| Compound | Symmetry | System | Functional | Remark | Result | experiment |
|---|---|---|---|---|---|---|
| orthorhombic Ca₂Fe₂TaN₅ | Pbam | - | r2SCAN meta-GGA | - | enthalpy of formation -0.8 eV atom⁻¹ | - |
| tetragonal FeCoAu₂ | I4/mmm | - | r2SCAN meta-GGA | the magnetic order is undecided | site magnetic moment (max.) 3.28 μB; magnetic polarization J 1.02 T; abs((N_↑ − N_↓)/(N_↑ + N_↓)) at EF 39 % | - |
| Cr2Se2IBr | Pm | - | r²SCAN+rVV10 | - | K0 31 GPa | - |
| tetragonal HgNbSe₃ | P4/nmm | - | r²SCAN+rVV10 | - | net magnetic moment μ 0.0 μB per atom | - |
| κ-aluminium oxide | - | start: r²SCAN | G0W0 from r²SCAN | - | min. Eg^dir (G0W0, r2SCAN start) 8.56 eV; r2SCAN-based G0W0 direct–fundamental gap difference 0.00 eV | Al2O3 (α, R-3c): band gap 8.7 eV (single crystal) |
| tetragonal MgSe (magnesium selenide) | I-4 | ISPIN = 1 | r2SCAN meta-GGA | - | density 2.97 g/cm^3; cohesive energy Ec 3.39 eV atom⁻¹ | MgSe (cubic): density 4.2 g/cm³; MgSe (phase not stated): cohesive energy 662 kJ/mol (heats of formation) |
| tetragonal Ba₄P₂S(100) surface | I-42d | - | r²SCAN+rVV10 | - | specific surface energy 0.7 J/m² | - |
| La2ScNiPt2C4 | Pmm2 | - | r2SCAN meta-GGA | - | enthalpy of formation -0.5 eV atom⁻¹ | - |
| orthorhombic TbTiVN₄ | Pna2₁ | - | r2SCAN meta-GGA | - | cell volume per atom 13 Å³/atom | - |
| tetragonal PdSe₂O₇ | I4/m | - | vdW-DF-cx | - | cell volume per atom 17 Å³/atom | - |
| Co2O(PO4) | P4122 | - | r2SCAN meta-GGA | - | cell volume per atom 11 Å³/atom | - |
| monoclinic Cd₄NiO₅ | C2/m | - | r²SCAN+U | - | K0 155 GPa | - |
| YW4B | C2/m | - | r2SCAN meta-GGA | - | density 13.67 g/cm^3; energy relative to competing phases 69 meV per atom; cohesive energy Ec 7.13 eV atom⁻¹; Fermi-level density of states 0.45 per eV per atom | - |
| monoclinic Co₃NiAlSi₃(10-4) surface | P2₁ | ISPIN = 1 | r2SCAN meta-GGA | - | electron work function 4.8 eV | - |
| Y2BeO4 | I4/mmm | - | r2SCAN meta-GGA | - | shear modulus 128 GPa; Young's modulus E 316 GPa | - |
| HoMnPS | P-1 | - | r²SCAN+rVV10 | 4f moments left out | site magnetic moment (max.) 4.05 μB; magnetic polarization J 0.00 T; abs((N_↑ − N_↓)/(N_↑ + N_↓)) at EF 0.00 %; ferromagnetic stabilization energy relative to the lowest competing magnetic order -157 meV per magnetic atom | - |
| hexagonal NbMnGe | P-62m | double counting: fixed, bands: pbesol, kelvin: 600 | PBEsol+DMFT at 600 K with a fixed double counting, paramagnetic | - | Eg (DMFT, paramagnetic) 0.0 eV; largest dynamically screened local magnetic moment along a single axis in the paramagnetic phase (DMFT) 2.37 μB; max. local √⟨m_z²⟩ (DMFT) 2.89 μB | - |
| Zr3Cd2B4 | R3m | - | r2SCAN meta-GGA | - | cell volume per atom 14 Å³/atom | - |
| monoclinic Mg₂B₅ | C2/m | - | r2SCAN meta-GGA | - | density 2.41 g/cm^3; cohesive energy Ec 4.93 eV atom⁻¹; Fermi-level density of states 0.248 per eV per atom | - |
| NiZnP2 | P-3m1 | (11-21) surface, no spin | r2SCAN meta-GGA | - | specific surface energy 0.7 J/m² | - |
| orthorhombic TaRh₃Ge₃ | Pmc2₁ | ISPIN = 1 | r2SCAN meta-GGA | - | density 10.86 g/cm^3; cohesive energy Ec 5.58 eV atom⁻¹; Fermi-level density of states 0.485 per eV per atom | - |
| Cu4ZrO4 | P21/c | - | r2SCAN meta-GGA | - | density 5.82 g/cm^3; energy relative to competing phases 62 meV per atom; cohesive energy Ec 5.15 eV atom⁻¹ | - |
| hexagonal Re₂FePt | P-6m2 | - | r2SCAN meta-GGA | - | shear modulus 119 GPa; Young's modulus E 313 GPa | - |
| triclinic Tl₄Sb₄TeS₇(101) surface | P1 | - | r²SCAN+rVV10 | - | specific surface energy 0.3 J/m² | - |
| Bi2RuO7 | P4mm | - | r²SCAN+rVV10 | - | cell volume per atom 17 Å³/atom | - |
| Sr2ZnSiS5 | P4/nmm | - | r2SCAN meta-GGA | - | net magnetic moment μ 0.0 μB per atom | - |
| Mo3Ge2 | Cmme | - | r2SCAN meta-GGA | - | cell volume per atom 15 Å³/atom | - |
| monoclinic YFeSc₂O₆ | P2₁ | - | r²SCAN+U | - | calculated minimum direct band gap 2.86 eV | - |
| triclinic NaMn₃AlO₈(1-10) surface | P-1 | - | r2SCAN meta-GGA | - | specific surface energy 0.8 J/m² | - |
| monoclinic CuMgCoO₃ | Cm | - | r²SCAN+U | - | density 5.58 g/cm^3; energy relative to competing phases 42 meV per atom | - |
| tetragonal Co₃Cu₅ | P4/mmm | double counting: fixed, bands: pbesol, kelvin: 600 | PBEsol+DMFT at 600 K with a fixed double counting | - | proportion of states on the magnetic ions at the poorer edge of the DMFT band gap, defined as 0 if the gap is absent or set by a broad band 0.00 % | - |
| tetragonal Ta₂CoB₂(100) surface | P4/mbm | - | DFT (PBEsol) | - | electron work function 4.5 eV | - |